Computed values

Compound; Space group; Functional; avg. Bader charge (Zr) [e]; avg. Bader charge (Ti) [e]; avg. Bader charge (F) [e]
rhombohedral ordered Zr0.5Ti0.5F3; R-3m; r²SCAN+U; 2.87; 1.76; -0.77